First-principles data

FePtNi₂ (Pmma, orthorhombic)
functional: PBEsol
density of states within about 0.2 eV of the Fermi level: 0.802 states/eV per atom
spin polarisation near the Fermi level: -56.59 %
largest spin moment on one atom: 2.966 μB

Co2Pd (I4/mmm)
functional: MACE-MPA-0 (machine-learned potential)
volume: 12.6 Å³ per atom

Zr₂CoAg (Amm2, orthorhombic)
functional: PET-OMat-S (machine-learned potential)
formation energy: -0.09 eV per atom

α-boron, shear strain of +3.6% between the [11̄00] and [0001] directions
functional: r²SCAN
remark: doubtful
mean electron effective mass: 0.66 electron masses
measured: unstrained B (β-rhombohedral, R-3m): electron mass = 4.5 m_e

hexagonal close-packed rhenium, biaxially strained by +3% in the (112̄0) plane, cell otherwise fixed
functional: PET-OMat-S (machine-learned potential)
remark: without LO-TO splitting
highest zone-center phonon frequency: 112 cm⁻¹

InBAl2As4 (Pm), -2.4% uniaxial strain along [100]
functional: LDA
lattice constant a: 5.447 Å
lattice constant b: 3.884 Å
lattice constant c: 7.845 Å
density: 4.795 g/cm³
mean distance to the nearest neighbour: 2.274 Å
shortest distance from In to its first shell of neighbours: 2.543 Å

Hf₃TiO₈ (Cmmm, orthorhombic)
functional: PBE
calculated smallest direct gap: 1.681 eV

Hf₄Zr₂CS₅ (Cm, monoclinic)
functional: MACE-MPA-0 (machine-learned potential)
remark: doubtful: this method may have relaxed the cell to another structure than the given one
lowest optical phonon at the zone centre (negative if imaginary): 48.56 cm⁻¹

Ga2Al5 (C2/m)
functional: PET-OMAD-S (machine-learned potential)
volume: 16.4 Å³ per atom

Hf₂ZrGeO₈ (Pmm2, orthorhombic)
functional: MACE-MPA-0 (machine-learned potential)
volume: 11.2 Å³ per atom

Pb₃Zr₂TiO₉ (Amm2, orthorhombic), at p = 6 GPa
functional: PET-MAD-S 1.6 (machine-learned potential)
volume: 13.4 Å³ per atom

Zn₂SeTe (P3m1, trigonal)
functional: SevenNet-0 (machine-learned potential)
elastic constant C44: 11.51 GPa

TiTa (P3m1, trigonal)
functional: PBEsol
density of states within about 0.2 eV of the Fermi level: 1.451 states/eV per atom

InAlAs₂ (P6̄m2, hexagonal)
functional: TPSS
mean Fermi velocity: 3.953 10⁵ m/s

FeOCl (iron oxychloride) (P2/c, monoclinic), uniaxial [100] strain of -1.5%, laterally clamped
functional: HSE03
largest spin moment on one atom: 3.873 μB

Hf₄N₃ (I4/mmm, tetragonal), uniaxial strain ∥ [001]: -1.5%
functional: PBEsol
mean transverse strain: 0.350 %